DFT results

According to transition-state theory on r2SCAN+rVV10, the reaction O-H* + Ru(EtCp)2 → O-Ru(EtCp)* + EtCpH (Ru(EtCp)2 = bis(ethylcyclopentadienyl)ruthenium) at a full inhibitor layer of (dimethylamino)trimethylsilane (bound by SiMe3(NMe2) + H* → SiC3H9* + C2H7N; 2.7 per nm²), less one molecule per cell, on amorphous Al$_2$O$_3$ film surface with an areal OH density of 7.2/nm² (lateral cell area 1.11 nm², under 10 Pa of gas) (remark: not checked against measurements; an unconfirmed saddle; one patch of a glass that a learned potential made; the slab has a lower form; with estimated vibrations) has an Arrhenius parameter E$_a$ for the rate constant from the adsorbed state at 250 °C of 2.78 eV, a log10(ν / s⁻¹) of the reaction out of the adsorbed state at 250 °C of 11.9, a log10 of the surface reaction rate constant relative to the adsorbed state, k in s⁻¹, T = 250 °C of -14.9, a log10 k$_r$ (reverse reaction, k$_r$ in s⁻¹) at 250 °C of 1.4 and a log10 of the fraction of impinging molecules that react at 250 °C of -25.3.
According to transition-state theory on r2SCAN+rVV10, the reaction O-H* + WCl5 → O-WCl4* + HCl at a full inhibitor layer of bis(dimethylamino)dimethylsilane (bound by SiMe2(NMe2)2 + H* → SiC4H12N* + C2H7N; 2.1 per nm²), less one molecule per cell, on amorphous SiO$_2$ film surface with an areal OH density of 4.1/nm² (lateral cell area 1.45 nm², under 10 Pa of gas) (remark: not checked against measurements; one patch of a glass that a learned potential made; the reference layer relaxed to a lower form; the slab has a lower form; with estimated vibrations) has an Arrhenius parameter E$_a$ for the rate constant from the adsorbed state at 400 °C of 1.04 eV, a log10(ν / s⁻¹) of the reaction out of the adsorbed state at 400 °C of 13.2, a log10 of the surface reaction rate constant relative to the adsorbed state, k in s⁻¹, T = 400 °C of 5.4, a log10 k$_r$ (reverse reaction, k$_r$ in s⁻¹) at 400 °C of 9.3 and a log10 of the fraction of impinging molecules that react at 400 °C of -5.4.
At the transition-state theory on optB88-vdW//r2SCAN+rVV10 level, the reaction [C3H4F3S]* + MoCl5 → Cl* + [C3H4F3S]MoCl4 at a full inhibitor layer of CF3C2H4SH (bound by CF3C2H4SH + NH2* → C3H4SF3* + NH3; 3.4 per nm²) on amorphous Si$_3$N$_4$ with 4.3 NH$_2$ and 4.3 NH per 100 Å² of surface (lateral cell area 1.16 nm², under 10 Pa of gas) (remark: not checked against measurements; an unconfirmed saddle; its edge-sharing tetrahedra may be unusually reactive; one patch of a glass that a learned potential made; the slab has a lower form; with estimated vibrations) shows an Arrhenius parameter E$_a$ for the rate constant from the adsorbed state at 400 °C of 1.32 eV, a log10 of the surface reaction rate constant relative to the adsorbed state, k in s⁻¹, T = 400 °C of 0.8, a log10 k$_r$ (reverse reaction, k$_r$ in s⁻¹) at 400 °C of -0.8 and a log10 of the fraction of impinging molecules that react at 400 °C of -10.9.
At the transition-state theory on optB88-vdW//r2SCAN+rVV10 level, the reaction Mo(PhEt)2 → C16H19Mo* + H* (by C-H scission, on the surface's metal atoms; Mo(PhEt)2 = bis(ethylbenzene)molybdenum) at a full inhibitor layer of butylphosphonic acid (bound by BuPO3H2 → PC4H10O3* + ½ H2; 5.6 per nm²), less one molecule per cell, on clean TiN(100) surface (lateral cell area 1.78 nm², under 10 Pa of gas) (remark: not checked against measurements; from a constrained structure, not a true saddle; its electronic state is in doubt; with estimated vibrations) shows an Arrhenius parameter E$_a$ for the rate constant from the adsorbed state at 250 °C of 3.17 eV and a log10 of the surface reaction rate constant relative to the adsorbed state, k in s⁻¹, T = 250 °C of -17.7.
According to transition-state theory on r2SCAN+rVV10, the reaction RuCp2 → C10H9Ru* + H* (by C-H scission; RuCp2 = bis(cyclopentadienyl)ruthenium) at a full inhibitor layer of 3-hexyne (bound by hexyne → C6H9* + ½ H2; 3.2 per nm²), less one molecule per cell, on bare (0001) face of ruthenium (lateral cell area 1.57 nm², under 10 Pa of gas) (remark: not checked against measurements; an unconfirmed saddle; with estimated vibrations) has an Arrhenius parameter E$_a$ for the rate constant from the adsorbed state at 250 °C of 0.95 eV, a log10(ν / s⁻¹) of the reaction out of the adsorbed state at 250 °C of 12.1, a log10 of the surface reaction rate constant relative to the adsorbed state, k in s⁻¹, T = 250 °C of 2.9, a log10 k$_r$ (reverse reaction, k$_r$ in s⁻¹) at 250 °C of 8.5 and a log10 of the fraction of impinging molecules that react at 250 °C of -8.8.
At the transition-state theory on rev-vdW-DF2//r2SCAN+rVV10 level, the reaction O-H* + Ru(tmm)(CO)3 → O-Ru(CO)3(tmm·H)* (Ru(tmm)(CO)3 = tricarbonyl(trimethylenemethane)ruthenium) at a full inhibitor layer of acetic acid (bound by AcOH + OH* → C2H3O2* + H2O; 3.4 per nm²), less one molecule per cell, on amorphous WO$_3$, OH coverage 4.1 nm⁻² (native WOx model) (lateral cell area 1.46 nm², under 10 Pa of gas) (remark: not checked against measurements; from a constrained structure, not a true saddle; one patch of a glass that a learned potential made; with estimated vibrations) shows an Arrhenius parameter E$_a$ for the rate constant from the adsorbed state at 250 °C of 0.92 eV, a log10 of the surface reaction rate constant relative to the adsorbed state, k in s⁻¹, T = 250 °C of 4.1, a log10 k$_r$ (reverse reaction, k$_r$ in s⁻¹) at 250 °C of 6.1 and a log10(r$_{fwd}$ / s⁻¹) per site at 250 °C, reverse reaction neglected of -4.1.
At the transition-state theory on HSE06-D3(BJ)//r2SCAN+rVV10 level, the reaction C2H3O2* + H2O → AcOH + OH* at a full inhibitor layer of acetic acid (bound by AcOH + OH* → C2H3O2* + H2O; 3.9 per nm²) on amorphous Ta$_2$O$_5$ film surface with an areal OH density of 4.7/nm² (lateral cell area 1.27 nm², under 10 Pa of gas) (remark: r2SCAN+rVV10 missed its lab check on layers' densities and losses; includes a rearrangement of the surface; one patch of a glass that a learned potential made; the reference surface relaxed to a lower form; the slab has a lower form) shows an Arrhenius parameter E$_a$ for the rate constant from the adsorbed state at 250 °C of 0.14 eV and a log10 of the surface reaction rate constant relative to the adsorbed state, k in s⁻¹, T = 250 °C of 11.3.
According to transition-state theory on rev-vdW-DF2//r2SCAN+rVV10, the reaction Mo(C6H6)2 → Mo(C6H6)* + C6H6 on amorphous HfO2 with 6.7 OH per nm² (1.19 nm² cell, gas at 10 Pa) (remark: this method missed its lab check on sticking probabilities; a lower path may exist; one patch of a glass that a learned potential made; the saddle covers only part of the step; the saddle may be that of another motion) has an Arrhenius parameter E$_a$ for the rate constant from the adsorbed state at 250 °C of 1.58 eV, a log10 of the surface reaction rate constant relative to the adsorbed state, k in s⁻¹, T = 250 °C of -2.5 and a log10 k$_r$ (reverse reaction, k$_r$ in s⁻¹) at 250 °C of 10.6.
At the transition-state theory on r2SCAN+rVV10 level, the reaction O-H* + Ru(tmm)(CO)3 → O-Ru(CO)3(tmm·H)* (Ru(tmm)(CO)3 = tricarbonyl(trimethylenemethane)ruthenium) at a full inhibitor layer of trimethoxy(propyl)silane (bound by Si(nPr)(OMe)3 + H* → SiC5H13O2* + CH4O; 2.0 per nm²), less one molecule per cell, on amorphous TiO$_2$ film surface with an areal OH density of 4.1/nm² (lateral cell area 1.46 nm², under 10 Pa of gas) (remark: not checked against measurements; one patch of a glass that a learned potential made; with estimated vibrations) shows an Arrhenius parameter E$_a$ for the rate constant from the adsorbed state at 250 °C of 1.19 eV, a log10(ν / s⁻¹) of the reaction out of the adsorbed state at 250 °C of 12.5, a log10 of the surface reaction rate constant relative to the adsorbed state, k in s⁻¹, T = 250 °C of 1.0, a log10 k$_r$ (reverse reaction, k$_r$ in s⁻¹) at 250 °C of 2.2 and a log10(r$_{fwd}$ / s⁻¹) per site at 250 °C, reverse reaction neglected of -5.6.
At the transition-state theory on r2SCAN+rVV10 level, the reaction CF3COOH → O2CCF3* + H* on bare Cu(111) (0.88 nm² cell, gas at 10 Pa) (remark: this method missed its lab check on sticking probabilities) shows an Arrhenius parameter E$_a$ for the rate constant from the adsorbed state at 250 °C of 0.33 eV, a log10(ν / s⁻¹) of the reaction out of the adsorbed state at 250 °C of 13.0, a log10 of the surface reaction rate constant relative to the adsorbed state, k in s⁻¹, T = 250 °C of 9.8, a log10 k$_r$ (reverse reaction, k$_r$ in s⁻¹) at 250 °C of 2.8 and a log10 of the fraction of impinging molecules that react at 250 °C of -2.1.
At the transition-state theory on optB88-vdW//r2SCAN+rVV10 level, the reaction O-H* + SiMe3(NMe2) → O-SiMe3* + HNMe2 (SiMe3(NMe2) = (dimethylamino)trimethylsilane) on hydroxylated (0001) face of hexagonal La$_2$O$_3$ at an areal OH density of 10.0 nm⁻² (lateral cell area 1.20 nm², under 10 Pa of gas) (remark: r2SCAN+rVV10 missed its lab check on sticking probabilities; the slab has a lower form; the surface has many forms, and lower ones may exist) shows an Arrhenius parameter E$_a$ for the rate constant from the adsorbed state at 250 °C of 1.04 eV, a log10 of the surface reaction rate constant relative to the adsorbed state, k in s⁻¹, T = 250 °C of 0.6, a log10 k$_r$ (reverse reaction, k$_r$ in s⁻¹) at 250 °C of -9.0 and a log10 of the fraction of impinging molecules that react at 250 °C of -9.9.
According to transition-state theory on r2SCAN+rVV10, the reaction Mo(CO)6 → Mo(CO)5* + CO* at a full inhibitor layer of hexafluoroacetylacetone (enol) (bound by Hhfac → C5HO2F6* + ½ H2; 2.6 per nm²) on bare (110) face of molybdenum (lateral cell area 1.54 nm², under 10 Pa of gas) (remark: not checked against measurements; from a constrained structure, not a true saddle; the inhibitors move aside, over an unknown barrier; the top may be a constrained point on the way into the layer; with estimated vibrations) has an Arrhenius parameter E$_a$ for the rate constant from the adsorbed state at 250 °C of 3.30 eV, a log10(ν / s⁻¹) of the reaction out of the adsorbed state at 250 °C of 10.8, a log10 of the surface reaction rate constant relative to the adsorbed state, k in s⁻¹, T = 250 °C of -21.0, a log10 k$_r$ (reverse reaction, k$_r$ in s⁻¹) at 250 °C of -8.2 and a log10 of the fraction of impinging molecules that react at 250 °C of -33.8.